Calculated properties

| Crystal | Space group | Theory | Result |
|---|---|---|---|
| La2Ni8RhAl | Cmmm | r2SCAN meta-GGA | saturation magnetisation μ_0M_s 0.14 T; DOS spin polarization at E_F -34 % |
| K2NaGdCl6 | Fm-3m | r²SCAN+rVV10 | saturation magnetisation μ_0M_s 0.28 T |
| La2AlCrS6 | P21/c | r2SCAN meta-GGA | saturation magnetisation μ_0M_s 0.17 T |
| Ba8PdSn2 | C2/m | r2SCAN meta-GGA | saturation magnetisation μ_0M_s 0.020 T; DOS spin polarization at E_F 10 % |